a single Cu adatom on Mo(110) with Sn in a quarter of its top layer by r²SCAN+rVV10 (remark: this method missed its lab check on metal adatoms; the added element's arrangement is assumed) => adsorption energy relative to the free atom (negative = bound) -3.459 eV
single Ru adatom on the Cu_0.75Pb_0.25 top layer of Cu(111) by r²SCAN+rVV10 (remark: this method missed its lab check on metal adatoms; the adatom is metastable, as it's lower once it enters or rearranges the surface; functionals disagree on its spin; the added element's arrangement is assumed) => adsorption energy relative to the free atom (negative = bound) -4.062 eV
individual molybdenum atom adsorbed on W(110) bearing a (2×1) adlayer of oxygen in threefold-coordinated hollows at half-monolayer coverage by rev-vdW-DF2 (remark: the same calculation in r2SCAN+rVV10 missed its lab check on metal adatoms; the adatom is metastable, as it's lower once it enters or rearranges the surface) => adsorption energy relative to the free atom (negative = bound) -4.458 eV
single Mo adatom on the Ru_0.75Zr_0.25 top layer of Ru(0001) by RPBE (remark: the same calculation in r2SCAN+rVV10 missed its lab check on metal adatoms; the added element's arrangement is assumed) => adsorption energy relative to the free atom (negative = bound) -5.320 eV
one adsorbed Co atom on a (110)-oriented Ta substrate compressed by 1.5% along both in-plane directions by DFT (PBEsol) (remark: the same calculation in r2SCAN+rVV10 missed its lab check on metal adatoms; functionals disagree on its spin) => adsorption energy relative to the free atom (negative = bound) -5.589 eV
isolated Cu adatom on Co(0001) under 1.5% biaxial tensile strain by RPBE (remark: the same calculation in r2SCAN+rVV10 missed its lab check on metal adatoms) => adsorption energy relative to the free atom (negative = bound) -2.526 eV